DFT results

formula & symmetry & case & theory & result \\
\hline
Rb₂Na₂Au₂Te₅ & Imm2 & - & r2SCAN & calculated band gap Eg 0.0 eV \\
C₂Cl₆ (hexachloroethane) & R3̄ & - & optB86b-vdW & ΔHf -0.3 eV per atom \\
Zr2Pt2InSb & P-4m2 & - & r2SCAN & magnetization M 0.0 μB/atom \\
Cs₂KCoH₆ & Fm3̄m & - & r2SCAN & calculated band gap Eg 2.2 eV \\
Ba2PbO3 & P2 & - & r2SCAN+rVV10 & magnetization M 0.0 μB/atom \\
Ti₂H₅ & R3̄m & - & PBEsol & volume 6 Å3/atom \\
ScNi3B2 & Imma & - & r2SCAN & rms electron velocity at the Fermi level 2.95 10⁵ m/s; ratio of the second-smallest to the smallest plasma frequency 1.2 \\
Na₅BiMo₄O₁₆ & I4₁/a & - & HSE06 & calculated smallest valence-to-conduction band separation at the same k-point 4.70 eV \\
Ti₃Fe₄Ru₂Si₃ & I4/mmm & temperature: 300 & r2SCAN & 4ph scattering rate Γ_4ph normalised by the total rate for heat-carrying modes at 300 K (BTE with r2SCAN force constants) 5 %; phonon MFP at 50% of cumulative κL at 300 K from the Boltzmann transport equation with r2SCAN 37.4 nm \\
LiCa₂MnH₆ & Fm3̄m & - & r2SCAN & volume 9 Å3/atom \\
NH₃OF₄ & R3m & - & BSE on r2SCAN & oxygen K-edge XANES linear dichroic signal 14.171 Mb; BSE core-exciton binding energy of the first O K-edge peak 7.9 eV \\
NiTe (nickel(II) telluride) & F4̄3m & - & r2SCAN+rVV10, from the optical spectrum & plasma frequency ωp of the free electrons 6.71 eV \\